Formula	Case	Theory	Remark	Bader atomic charge q(Hf) in the electronic ground state [e]	Final-state Bader charge of Hf, including the core-hole charge [e]
amorphous HfO2 bearing 6.7 fluorine atoms per square nanometer	surface Hf atom (bonded to 7 O, and to F of the adsorbate; 3.7 Å below the adsorbate-free surface's top heavy atom) beside intact adsorbed ClF3, 0.84 nm⁻² coverage	r2SCAN on r2SCAN+rVV10 geometries	one small patch, and a learned potential made the glass; the surface is metastable, as it has a lower form; partly dissociated, with a bond stretched by over 18%; at best metastable, as a reacted form is lower	2.69	2.83